Calculated properties

With transition-state theory on HSE06-D3(BJ)//r²SCAN+rVV10 with a ωB97M-V cluster correction, we obtain for the reaction O-H* + BCl3 → O-BCl2* + HCl (first ligand exchange) on Si(100)-(2×1) fully terminated by H–Si–Si–OH dimers, all oriented the same way along the row (simulation cell of area 1.18 nm²) (remark: r2SCAN+rVV10 missed its lab check on barriers) a log10 k for the surface reaction of the adsorbed reactant (k in s⁻¹, 400 °C) of 5.3.